| Compound | System | Theory | Remark | Enthalpy at 298 K relative to the separated reactants [kJ/mol] |
|---|---|---|---|---|
| post-reaction complex of the ligand exchange IrF<sub>6</sub> + BCl<sub>3</sub> → IrClF<sub>5</sub> + BCl<sub>2</sub>F in the gas phase | quartet electronic state | r2SCAN-D4//ωB97X-D3(BJ) | not checked against measurements; strong spin-orbit coupling is left out | -77.2 |